Calculated properties

| Crystal | Symmetry | Theory | Result |
|---|---|---|---|
| Co5Zn2GaB2 | P4/mbm, No. 127 | DFT-r2SCAN | electrons per atom (filled shells, Co 3d) 8.0; band centre from the Fermi level (filled shells, Co 3d) -1.77 eV; electrons per atom (filled shells, Zn 3d) 10; band centre from the Fermi level (filled shells, Zn 3d) -7.22 eV; electrons per atom (filled shells, Ga 4s) 1.2; band centre from the Fermi level (filled shells, Ga 4s) -7.55 eV |
| Sr2MgO2Cl2 | I4/mmm, No. 139 | DFT-r2SCAN | electrons per atom (filled shells, O 2p) 5.5; band centre from the valence band top (filled shells, O 2p) -1.44 eV; electrons per atom (filled shells, Cl 3p) 5.7; band centre from the valence band top (filled shells, Cl 3p) -3.43 eV |